Computed values

orthorhombic AsCuK2(010) surface [Cmcm, no. 63], 11.4 Å film
functional: GGA-PBE
mean distance to the nearest neighbour: 2.797 Å
distance between the film's outermost nuclei: 10.95 Å
shortest distance between two atoms: 2.292 Å

orthorhombic NbV(010) surface [Cmmm, no. 65], 4.6 Å film
functional: GGA-PBE
mean distance to the nearest neighbour: 2.576 Å
distance between the film's outermost nuclei: 2.313 Å
shortest distance between two atoms: 2.475 Å

trigonal Co2Mn(0001) surface [P-3m1, no. 164], 11.9 Å film
functional: GGA-PBEsol
remark: doubtful
mean distance to the nearest neighbour: 2.374 Å
distance between the film's outermost nuclei: 9.754 Å
shortest distance between two atoms: 2.357 Å

monoclinic Hf3S10Zr2 [C2/m, no. 12], 2D slab, 2 layers
functional: PBE+D3(BJ)
mean distance to the nearest neighbour: 2.546 Å
height between the outermost atoms: 8.701 Å
mean spacing of the layers: 5.772 Å